| compound | space group | method | DOS at E$_F$ [per eV per atom] |
|---|---|---|---|
| NiIn3Sn | C2/m | r²SCAN | 0.44 |